Calculated properties

- bare amorphous Al2O3, etch step CHF3(g) → CF2 (near the surface, with no covalent bond to it) + F (on 1 Al) + H (on 1 O) (CHF3 breaking its C-F bond), 1.11 nm² cell: r²SCAN+rVV10 (remark: one patch of a glass that a learned potential made; other bonds change too) change in the cell's outward dipole (at the transition state, from the surface before the step) 0.34 e Å
- cubic yttrium sesquioxide (Ia-3), hafnium-oxygen pair (Hf_{Y}–O_{i}), charge 0, spin 1/2, on the Y site with 6 O at a mean 2.28 Å, about C1 symmetry, nucleus: O with 1 O at 2.16 Å, 1 Hf at 2.18 Å and 3 Y at 2.27 to 2.49 Å, 2.16 Å from the atom with the most spin: hybrid DFT (HSE06) (remark: this charge is never the stable one) isotropic ¹⁷O hyperfine coupling a -71.4 MHz, axial ¹⁷O hyperfine coupling b (A∥ = a + 2b) -56.2 MHz, quadrupole coupling eQVzz/h of ¹⁷O -5.04 MHz, field-gradient asymmetry η 0.49, net spin on the atom (in its Voronoi cell) 0.348 electrons, net s spin on the atom (in its PAW sphere) 0.011 electrons
- niobium at the coincidence-lattice interface of rhodium (111) with the oxygen-terminated (0001) face of α-quartz SiO2, solute substitution for Rh at a distance of 0.3 Å from the interface plane, one solute per 0.81 nm², 13:4 surface-cell coincidence, 13.9° rotation, strain on SiO2 -1.5% and -1.5%: DFT (r2SCAN) (remark: not checked against measurements; an idealized interface, with no sites tried inside the SiO2; may depend strongly on the coverage) segregation energy from a substitutional site in bulk Rh (negative if bound) -1.26 eV
- H/Ru(0001) (1 ML, fcc hollow), surface Ru atom (bonded to 4 H and 9 Ru, and to Si of the adsorbate; 0.3 Å above the adsorbate-free surface's top heavy atom; one of 2 alike) beside intact adsorbed SiH3(NEt2), adsorbed at a surface density of 0.99 × 10¹⁴ per cm²: PBEsol ΔSCF on r²SCAN+rVV10 geometries (remark: its lab check passed, but had no case like this) core-level Ru 3d5/2 binding energy (from the Fermi level, calibrated to one measured line) 279.92 eV, core-level Ru 3d5/2 binding-energy shift (relative to the substrate's own line) -0.07 eV
- Si4O5N2/Si(001) stack, added O atom (bonded to 2 Si at 1.64 Å with an angle of 122°; 3.6 Å into the amorphous Si4O5N2 from the interface) at an N dangling bond (backed by two Si) with O in place of the N (charge 0; 3.6 Å into the amorphous Si4O5N2 from the interface) in a stack: PBEsol ΔSCF on HSE06 geometries (remark: atoms' shifts narrowly missed their lab check; one small model of the interface) core-level O 1s binding-energy shift (relative to the mean line inside the amorphous Si4O5N2 without the defect) -0.32 eV, initial-state part of the O 1s shift (relative to the mean line inside the amorphous Si4O5N2 without the defect) -0.17 eV, final-state (screening) part of the O 1s shift (relative to the mean line inside the amorphous Si4O5N2 without the defect) -0.15 eV
- baddeleyite-type hafnium(IV) oxide, carbon-scandium pair (C_{O}–Sc_{Hf}), charge +2, spin 1/2, on the O site with 3 Hf at a mean 2.08 Å, about C1 symmetry, nucleus: C with 2 O at 1.37 to 1.42 Å, 2 Hf at 2.29 to 2.44 Å and 1 Sc at 2.65 Å, part of the defect and with the most spin: DD-PBE0 on HSE06 geometries isotropic ¹³C hyperfine coupling a 79.0 MHz, axial ¹³C hyperfine coupling b (A∥ = a + 2b) 58.7 MHz, net spin on the atom (in its Voronoi cell) 0.533 electrons
- vapor-phase conversion of BBr3 and GeH4 into BHBr2 and GeH3Br by exchange of ligands: ωB97X-D3(BJ) activation entropy at 298 K and 1 bar (from separated reactants, singlet path) -140.0 J/(mol K), zero-point contribution to the activation enthalpy (from separated reactants, singlet path) 10.0 kJ/mol
- product complex of the gas-phase protolysis Nb((CH3)3CN)(N(CH3)2)3 + HI → Nb((CH3)3CN)(N(CH3)2)2I + HN(CH3)2, multiplicity: singlet: ωB97M-V//ωB97X-D3(BJ) (remark: not checked against measurements) enthalpy at 298 K relative to the separated reactants -157.8 kJ/mol
- wurtzite aluminium nitride, tantalum dopant on an aluminum site, charge 0, spin 1, about C3v symmetry, nucleus: Al with 4 N at 1.87 to 1.91 Å, 3.31 Å from the atom with the most spin, mean of 3 alike: PBEsol on HSE06 geometries net spin on the atom (in its Voronoi cell) 0.016 electrons
- •In≡P2O dangling bond with an added F, near the HfO2/InP(001) interface with In termination, 1.0 Å into InP from its cation-terminated (001) underside, which forms interface 2 with HfO2: HISS (remark: one site in one model; shallow levels aren't counted; a lower structure may be missing; the passivant doesn't stay bonded at the defect; the defect moves or rebonds away from this site; its depth differs with its charge) stable charge with the Fermi level at the VBM of InP 2 e, stable charge with the Fermi level at the CBM of InP 0.00 e
- amorphous In-Zn oxide (In:Zn = 2:1), In atom (bonded to 4 O; to 5 O without the defect; 1.98 Å from the defect) at an O vacancy (charge 0; the missing O was bonded to 3 In; nearest metals In at 1.6 Å, In at 2.0 Å, In at 2.4 Å, Zn at 3.1 Å and In at 3.5 Å): DFT (r2SCAN) (remark: not checked against measurements; a learned potential made the glass; with the core hole its sign may differ) initial-state In 1s binding-energy shift (relative to its element's mean in the defect-free film) 0.42 eV, initial-state In 1s binding-energy shift (relative to the same atom without the defect) 0.71 eV
- bare Ge(100), with buckled dimers (p(2×2)), band of the rock of CH3 bonded to N (the highest in wavenumber of 4 such; one mode per cell) at the reacting site after the step SiMe3(NMe2) → SiMe3* + NMe2*, 1.3 nm² cell: rev-vdW-DF2 (remark: not checked against measurements; the product may have lower forms) infrared intensity (per cell, field normal to the surface) 0.3 km/mol
- an O vacancy near the interface of orthorhombic HfO2(100) on amorphous SiO2, 1.8 Å into the orthorhombic HfO2 from interface 1, total charge 0, reaction: the O vacancy + H2 → 2 H on its cations: HISS (remark: one path at one site in one model; an end point may not be fully relaxed; the path dips below its end; not checked against measurements) reaction energy (final less initial state) -1.27 eV
- α-cristobalite SiO2(101) with 4.9 single silanols per nm², surface O atom (bonded to Si, and to Cu of the adsorbate; 0.4 Å below the adsorbate-free surface's top heavy atom) beside the adsorbed product of the step O-Cu(hfac)* + HCOOH → O-Cu(O2CH)* + Hhfac (earlier: Cu(hfac)2 binds at O-H and loses hfac as Hhfac), coverage 0.61 per nm²: PBEsol ΔSCF on r²SCAN+rVV10 geometries (remark: its lab check passed, but had no case like this; the product may have lower forms) core-level O 1s binding energy (from the vacuum level of the adsorbate-free surface, calibrated to one measured line) 536.31 eV, core-level O 1s binding-energy shift (relative to the substrate's own line) -1.63 eV
- a Si dangling bond (backed by two Si and one O) near the interface of HfO2 on Si(001), 0.4 Å into the Si from interface 1, the upper (001) face of Si against HfO2, total charge 0, reaction: Si-H + H′2 → Si-H′ + HH′: hybrid DFT (HSE06) (remark: one path at one site in one model; the products have a lower arrangement; this method missed its lab check) reverse barrier 1.93 eV, reaction energy (final less initial state) 0.13 eV
- clean Si(001)-2×1 apart from a top layer of Ge, reaction SbH* → Sb* + H* (decomposition of an adsorbed fragment; the group's H moves to a surface Ge atom that is bonded to its site) bridging neighbouring atoms of two dimers in one row (Ge and Ge), in-plane supercell area of 2.36 nm²: r²SCAN+rVV10 (remark: its k-points omit Γ, so the gap may be too wide) highest occupied level of the slab (before the step, relative to vacuum) -5.05 eV, lowest unoccupied level of the slab (before the step, relative to vacuum) -4.36 eV
- the reaction Rh(EtCp)(cod)* → Rh(EtCp)* + cod* on Rh(211) precovered with 7.9 NH per nm², 1.78 nm² cell, cod: 1,5-cyclooctadiene: rev-vdW-DF2 (remark: DFT didn't follow the whole path) Rh-C distance in the transition state (breaking bond) 2.15 Å, magnitude of the transition state's imaginary frequency (rigid slab) 151 cm-1, net Bader charge on the adsorbate in the transition state 0.07 e, zero-point correction to the forward barrier -0.04 eV
- the gas-phase ligand exchange NbH3Cp2 + Zn(C2H5)2 → NbH2(C2H5)Cp2 + ZnH(C2H5): ωB97M-V//ωB97X-D3(BJ) Eckart tunneling factor at the highest transition state (100 °C) 1.1, Eckart tunneling factor at the highest transition state (200 °C) 1, Eckart tunneling factor at the highest transition state (300 °C) 1, Eckart tunneling factor at the highest transition state (400 °C) 1
- hydroxylated wurtzite ZnO(0001), with 5.6 bridging OH per nm², surface Zn atom (bonded to 4 O; 1.3 Å below the adsorbate-free surface's top heavy atom) beside adsorbed atomic O, coverage 0.92 per nm²: r²SCAN ΔSCF on r²SCAN+rVV10 geometries (remark: the slab has an unscreened polarization field; the slab's own field lowers the top's lines by roughly 0.2 eV against the substrate's; its calibration, in a metal, may not carry over; a bond of the surface opens) core-level Zn 2p3/2 binding energy (from the vacuum level of the adsorbate-free surface, calibrated to one measured line) 1024.79 eV
- O interstitial in amorphous In-Ga-Zn-O (In:Ga:Zn = 1:1:2), at a site where it rests at charge 0 as a peroxide ion, with O bonded to Zn at 1.97 Å, In at 2.17 Å, and O bonded to Zn at 2.06 Å, Zn at 2.06 Å, Zn at 2.41 Å: DFT (r2SCAN) (remark: a learned potential made the glass; not checked against measurements, and a related check on crystals missed; one site in one model) transition level above valence band (0/-2) 0.81 eV
- the gas-phase reaction Zn(C2H5)2 → ZnH(C2H5) + C2H4: PBE0-D3(BJ) (remark: the same calculation in ωB97M-V missed its lab check on main-group barriers) activation enthalpy at 298 K (one step) 183.7 kJ/mol, activation entropy at 298 K and 1 bar (one step) -15 J/(mol K)
- ordered In0.25Al0.75As (P-43m), cobalt dopant on an aluminum site, ordered phase of the alloy: r²SCAN with HSE06 band edges (remark: less sure for a partly filled d or f shell; a charge may not be stable; this method missed its lab check) transition level above valence band (-1/-2) 2.09 eV, transition level below conduction band (-1/-2) 0.06 eV
- H2* → 2 H* on aluminum/scandium-terminated Al3Sc(111) precovered with 8.6 chlorine atoms per square nanometre, in-plane cell area 1.16 nm²: rev-vdW-DF2 (remark: not checked against measurements) reaction energy (each species adsorbed separately) -0.52 eV
- amorphous TiSi2O6, one Cl2 molecule, at one cell's lowest site, centred 3.08 Å from the nearest atom of the undisturbed glass, closest contact Cl to Ti 2.97 Å: PBE0-D3(BJ) on r²SCAN+rVV10 geometries (remark: not checked against measurements; a learned potential made the glass; for the intact gas, which may also react with the glass) solution energy (from the free gas, negative if bound) -0.65 eV